{"compound": "ordered Ba₀.₅Sr₀.₅TiO₃", "space_group": "Fm3̄m", "system": "at a pressure of 2.5 GPa", "method": "rigid-ion Morse (force field)", "mean atomic volume [A^3/atom]": 12.3}
{"compound": "L10 PdZn", "space_group": "P4/mmm", "method": "PBEsol", "lowest optical phonon frequency at Γ (imaginary shown as negative) [cm-1]": 180.5}
{"compound": "MnFeAs", "space_group": "P4/nmm", "system": "[110] axis strained by +3%, remaining dimensions unchanged", "method": "PET-OMat-S (machine-learned potential)", "E_strain [meV per atom]": 6.527, "σ (uniaxial, tension positive) [GPa]": 4.882}
{"compound": "ordered SnS₀.₅Se₀.₅", "system": "sheet", "method": "HSE06@PBE", "calculated E_g^dir [eV]": 1.349}
{"compound": "W₂Nb₃", "space_group": "Fmmm", "method": "r2SCAN+rVV10", "remark": "doubtful: it includes the strain energy of another functional's geometry", "formation energy per atom [eV atom⁻¹]": -0.01}
{"compound": "Fe₂CoNi", "space_group": "P4/mmm", "system": "-2.25% (001) biaxial strain, out-of-plane dimension fixed", "method": "PBE", "magnetic moment per atom [Bohr magnetons per atom]": 1.95}
{"compound": "W₂CoNi", "space_group": "Pmmm", "method": "PET-OMat-S (machine-learned potential)", "mean atomic volume [A^3/atom]": 13.3}
{"compound": "MoVS₄", "space_group": "P6̄m2", "system": "+2% equibiaxial strain in (0001)", "method": "rev-vdW-DF2", "lattice parameter a [Å]": 3.228, "c lattice constant [Å]": 11.98, "calculated density [g/cm3]": 4.228, "average nearest-neighbor distance ⟨d_NN⟩ [Å]": 2.396, "d_min(V–first shell) [Å]": 2.371, "longest V bond length in the first coordination shell [Å]": 2.371}